monoclinic HfO2 [P21/c], Ba on Hf's site next to interstitial Li by hybrid DFT (HSE06) (remark: the host may rearrange around Ba_Hf–Li_i(+1); the host may rearrange around Ba_Hf(0)) -> binding energy (positive if they attract) (Ba_Hf(0) + Li_i(+1) → Ba_Hf–Li_i(+1)) 0.35 eV